Simulation summary

Al(CH3CH(CH2)CH3)2(N(CH3)2) adsorbed on Al-terminated D023-ZrAl3(110); rev-vdW-DF2 (remark: some starts fell apart, so it may be short-lived); C–N bond length in the adsorbate: 1.48 Å